[DFT-r2SCAN] MgGa2Se2S2 (No. 5), at the lattice parameters of MgAl2Se2S2: shear modulus (VRH average) = 22.46 GPa, E_VRH = 57.94 GPa, Voigt-Reuss-Hill Poisson ratio ν_VRH = 0.290, polycrystalline longitudinal elastic wave velocity v_l = 4.412 km/s, polycrystalline transverse sound velocity = 2.400 km/s